Simulation summary

When Hf_Si in TaSi2(10-12) (Si-terminated, top-plane site) is calculated with RPBE on rescaled rev-vdW-DF2 geometries (remark: the same calculation in rev-vdW-DF2 missed its lab check on pure metals), the substitutional formation energy E_form (Hf supplied by solid hafnium, Si removed to solid silicon) is 1.16 eV and the energy of the impurity at this site relative to the same kind of site 4.2 Å deep (negative means more stable here) is -0.43 eV.
When gaseous SiClI3⁺ (doublet, rearranged, cation of: chlorotriiodosilane) is calculated with ωB97X-D3(BJ), the q_Hirshfeld(Si) is 0.25 e, the q_Hirshfeld(Cl) is 0.01 e, the min. signed Hirshfeld charge on one I atom is 0.15 e, the maximum I partial atomic charge (Hirshfeld) is 0.29 e, the Hirshfeld atomic spin population of silicon is 0.01 and the Hirshfeld atomic spin population of chlorine is 0.00.
We ran r2SCAN meta-GGA on Ni on Au's site in Au (Fm-3m) (remark: the same calculation in PBEsol missed its lab check) and found that its defect relaxation volume is -6.4 Å^3, its slope of the defect formation energy versus biaxial strain in the (111) plane (tensile positive) is 33 meV/% and its slope of defect formation energy vs. axial tensile strain, uniaxial stress in the [100] direction is 4 meV/%.
We ran r2SCAN+rVV10//rev-vdW-DF2 on H atom transfer from adsorbed CH2CH to the Si-terminated Mo5Si3(110) surface, leaving C2H2* (remark: the same calculation in rev-vdW-DF2 missed its lab check; the barrier may be too low, as DFT didn't follow the whole path) and found that its reaction barrier measured from the adsorbed reactant is 0.70 eV.
We ran r2SCAN+rVV10 on the reaction N-H* + N-SiH2Cl* → (N)2SiH2* + HCl (later ligand exchange; following N-H* + SiH2Cl2 → N-SiH2Cl* + HCl; the grafted Si is bonded to one NH of the surface) on β-Si3N4(0001) bearing 6.0 NH2 groups and 6.0 NH groups per nm² (1.50 nm² supercell) and found that its ZPVE correction to the activation barrier is 0.03 eV.
When the gas-phase electron-impact dissociative ionization FeCl2(CO)2 + e⁻ → CO⁺ + FeCl2(CO) + 2e⁻ is calculated with PBE0-D3(BJ)//ωB97X-D3(BJ) (remark: not checked against measurements), the thermochemical threshold at 0 K is 14.58 eV.
When a single Mg atom adsorbed on Mo(110) is calculated with transition-state theory on RPBE with r2SCAN+rVV10's prefactor (remark: the same calculation in r2SCAN+rVV10 missed its lab check on barriers), the rate constant k_hop(25 °C) per path, easiest direction is 3.4e+09 s⁻¹, the rate constant k_hop(100 °C) per path, easiest direction is 1.3e+10 s⁻¹ and the rate constant k_hop(250 °C) per path, easiest direction is 6e+10 s⁻¹.
We ran HSE06 on r2SCAN geometries on substitutional Ca solute on the Cd site at the (0001) deformation fault (I2) in cadmium(II) sulfide (CdS) (P6_3mc) (charge state 0) (remark: not checked against measurements) and found that its ΔE_seg (site adjacent to the fault plane, nearest position, negative = segregation favored) is 0.028 eV and its E_seg at the most stable site near the fault, negative for binding is 0.010 eV.